Calculated properties

EAM (force field) predicts that trigonal NiCuAl [P3m1, No. 156] (remark: doubtful: it relaxed to a cell whose proportions differ from the given one's by over 8%) has an incompressibility of 67 GPa.

SevenNet-0 (machine-learned potential) gives hexagonal TiMoSi [P-62m, No. 189] an incompressibility of 168 GPa.